Simulation summary

According to r2SCAN, Fe7Al2 (No. 164) has a per-atom electron population of the occupied Fe(3d) states of 6.8, a normalized first moment of the occupied Fe 3d projected density of states about E_F of -2.48 eV, a per-atom electron population of the occupied Al(3p) states of 2.7 and a normalized first moment of the occupied Al 3p projected density of states about E_F of -3.66 eV.
At the r2SCAN level, Rh3In2Sn (No. 164) shows a per-atom electron population of the occupied Rh(4d) states of 8.5, a normalized first moment of the occupied Rh 4d projected density of states about E_F of -2.72 eV, a per-atom electron population of the occupied In(5s) states of 1.0, a normalized first moment of the occupied In 5s projected density of states about E_F of -7.19 eV, a per-atom electron population of the occupied In(5p) states of 2.0 and a normalized first moment of the occupied In 5p projected density of states about E_F of -4.47 eV.
According to r2SCAN, LaNiGa2Al4 (P4/mmm) has a per-atom electron population of the occupied La(5d) states of 2.2, a normalized first moment of the occupied La 5d projected density of states about E_F of -2.71 eV, a per-atom electron population of the occupied La(4f) states of 0.2, a normalized first moment of the occupied La 4f projected density of states about E_F of -1.56 eV, a per-atom electron population of the occupied Ni(3d) states of 8.9 and a normalized first moment of the occupied Ni 3d projected density of states about E_F of -2.55 eV.
At the r2SCAN level, La2GdMg3Pt2Au (No. 38) shows a per-atom electron population of the occupied La(5d) states of 2.5, a normalized first moment of the occupied La 5d projected density of states about E_F of -2.25 eV, a per-atom electron population of the occupied La(4f) states of 0.2, a normalized first moment of the occupied La 4f projected density of states about E_F of -1.96 eV, a per-atom electron population of the occupied Gd(5d) states of 2.3 and a normalized first moment of the occupied Gd 5d projected density of states about E_F of -2.28 eV.
At the r2SCAN+U level, CuWO4 (P21/c) shows a per-atom electron population of the occupied Cu(3d) states of 9.1, a centre of gravity of the occupied Cu 3d states with respect to the top of the valence band of -3.27 eV, a per-atom electron population of the occupied W(5d) states of 3.0, a centre of gravity of the occupied W 5d states with respect to the top of the valence band of -4.54 eV, a per-atom electron population of the occupied O(2p) states of 4.9 and a centre of gravity of the occupied O 2p states with respect to the top of the valence band of -2.95 eV.
At the r2SCAN level, CaPdF4 (No. 140) shows a per-atom electron population of the occupied Pd(4d) states of 8.4, a centre of gravity of the occupied Pd 4d states with respect to the top of the valence band of -1.37 eV, a per-atom electron population of the occupied F(2p) states of 5.7 and a centre of gravity of the occupied F 2p states with respect to the top of the valence band of -4.57 eV.
According to r2SCAN+rVV10, C15H7FO2 (No. 2) has a per-atom electron population of the occupied F(2p) states of 5.2 and a centre of gravity of the occupied F 2p states with respect to the top of the valence band of -6.37 eV.
According to r2SCAN, Zn2VO4(OH) (No. 62) has a per-atom electron population of the occupied H(1s) states of 0.3 and a centre of gravity of the occupied H 1s states with respect to the top of the valence band of -6.62 eV.
At the r2SCAN level, Ti4AgIn (No. 65) shows a per-atom electron population of the occupied In(5p) states of 2.7 and a normalized first moment of the occupied In 5p projected density of states about E_F of -2.73 eV.
At the r2SCAN level, MgPdZnGa2 (No. 11) shows a per-atom electron population of the occupied Pd(4d) states of 9.4, a normalized first moment of the occupied Pd 4d projected density of states about E_F of -4.06 eV, a per-atom electron population of the occupied Zn(3d) states of 9.9, a normalized first moment of the occupied Zn 3d projected density of states about E_F of -8.13 eV, a per-atom electron population of the occupied Ga(4s) states of 1.3 and a normalized first moment of the occupied Ga 4s projected density of states about E_F of -6.84 eV.
According to r2SCAN, FeCu3 (No. 166) has a per-atom electron population of the occupied Fe(3d) states of 6.7, a normalized first moment of the occupied Fe 3d projected density of states about E_F of -2.80 eV, a per-atom electron population of the occupied Cu(3d) states of 9.8 and a normalized first moment of the occupied Cu 3d projected density of states about E_F of -3.06 eV.
At the r2SCAN level, LaBi3V4O16 (No. 21) shows a per-atom electron population of the occupied Bi(6p) states of 1.1, a centre of gravity of the occupied Bi 6p states with respect to the top of the valence band of -3.98 eV, a per-atom electron population of the occupied V(3d) states of 2.9, a centre of gravity of the occupied V 3d states with respect to the top of the valence band of -3.18 eV, a per-atom electron population of the occupied O(2p) states of 4.8 and a centre of gravity of the occupied O 2p states with respect to the top of the valence band of -2.23 eV.
At the r2SCAN level, Tc3P (No. 121) shows a per-atom electron population of the occupied Tc(4d) states of 6.1, a normalized first moment of the occupied Tc 4d projected density of states about E_F of -3.13 eV, a per-atom electron population of the occupied P(3p) states of 3.4 and a normalized first moment of the occupied P 3p projected density of states about E_F of -6.01 eV.
At the r2SCAN level, Y3Au2Ga4 (No. 12) shows a per-atom electron population of the occupied Y(4d) states of 2.1, a normalized first moment of the occupied Y 4d projected density of states about E_F of -2.73 eV, a per-atom electron population of the occupied Au(5d) states of 9.5, a normalized first moment of the occupied Au 5d projected density of states about E_F of -5.36 eV, a per-atom electron population of the occupied Ga(4s) states of 1.1 and a normalized first moment of the occupied Ga 4s projected density of states about E_F of -6.98 eV.
At the r2SCAN+rVV10 level, BaSnSe2F (No. 129) shows a per-atom electron population of the occupied Se(4p) states of 4.7, a normalized first moment of the occupied Se 4p projected density of states about E_F of -2.23 eV, a per-atom electron population of the occupied F(2p) states of 5.8 and a normalized first moment of the occupied F 2p projected density of states about E_F of -4.59 eV.
According to r2SCAN+U, FeAsO2Cl (No. 11) has a per-atom electron population of the occupied O(2p) states of 5.0, a centre of gravity of the occupied O 2p states with respect to the top of the valence band of -4.38 eV, a per-atom electron population of the occupied Cl(3p) states of 5.6 and a centre of gravity of the occupied Cl 3p states with respect to the top of the valence band of -3.20 eV.
At the r2SCAN level, Na4Pt3O8 (No. 166) shows a per-atom electron population of the occupied Pt(5d) states of 7.7, a centre of gravity of the occupied Pt 5d states with respect to the top of the valence band of -3.98 eV, a per-atom electron population of the occupied O(2p) states of 5.0 and a centre of gravity of the occupied O 2p states with respect to the top of the valence band of -3.76 eV.
At the r2SCAN level, Am2O2Br (C2/m) shows a per-atom electron population of the occupied Br(4p) states of 5.3 and a normalized first moment of the occupied Br 4p projected density of states about E_F of -5.06 eV.
At the r2SCAN level, Fe13Ga9 (No. 12) shows a per-atom electron population of the occupied Fe(3d) states of 6.7, a normalized first moment of the occupied Fe 3d projected density of states about E_F of -2.80 eV, a per-atom electron population of the occupied Ga(4s) states of 1.2, a normalized first moment of the occupied Ga 4s projected density of states about E_F of -7.16 eV, a per-atom electron population of the occupied Ga(4p) states of 2.5 and a normalized first moment of the occupied Ga 4p projected density of states about E_F of -3.82 eV.
According to r2SCAN+U, brannerite-type MnV2O6 (C2/m) has a per-atom electron population of the occupied Mn(3d) states of 5.1, a centre of gravity of the occupied Mn 3d states with respect to the top of the valence band of -2.89 eV, a per-atom electron population of the occupied V(3d) states of 2.9, a centre of gravity of the occupied V 3d states with respect to the top of the valence band of -4.76 eV, a per-atom electron population of the occupied O(2p) states of 4.8 and a centre of gravity of the occupied O 2p states with respect to the top of the valence band of -3.93 eV.
According to r2SCAN+U, EuVF6 (No. 148) has a per-atom electron population of the occupied F(2p) states of 5.6 and a normalized first moment of the occupied F 2p projected density of states about E_F of -4.86 eV.
At the r2SCAN level, MoAlSi (No. 153) shows a per-atom electron population of the occupied Mo(4d) states of 5.6, a normalized first moment of the occupied Mo 4d projected density of states about E_F of -2.44 eV, a per-atom electron population of the occupied Al(3p) states of 2.0, a normalized first moment of the occupied Al 3p projected density of states about E_F of -4.23 eV, a per-atom electron population of the occupied Si(3p) states of 2.7 and a normalized first moment of the occupied Si 3p projected density of states about E_F of -3.91 eV.
According to r2SCAN+rVV10, Ca2TeS (No. 166) has a per-atom electron population of the occupied Te(5s) states of 1.8, a centre of gravity of the occupied Te 5s states with respect to the top of the valence band of -10.17 eV, a per-atom electron population of the occupied Te(5p) states of 5.4, a centre of gravity of the occupied Te 5p states with respect to the top of the valence band of -1.69 eV, a per-atom electron population of the occupied S(3p) states of 5.4 and a centre of gravity of the occupied S 3p states with respect to the top of the valence band of -2.65 eV.
At the r2SCAN+U level, tetragonal MoO2 shows a per-atom electron population of the occupied Mo(4d) states of 3.7, a normalized first moment of the occupied Mo 4d projected density of states about E_F of -4.05 eV, a per-atom electron population of the occupied O(2p) states of 4.9 and a normalized first moment of the occupied O 2p projected density of states about E_F of -4.62 eV.